Q: What does GGA-PBEsol give for Mo1 Rh1 (P4/mmm, No. 123)?
A: The V/N is 14.3 Å3/atom.